crystal, space group, method, result
La2SiO4, "Pc, no. 7", DFT-r2SCAN, formation energy -3.3 eV/atom
TiCr2AlC2, "P6_3/mmc, no. 194", DFT-r2SCAN, volume 11 Å³/atom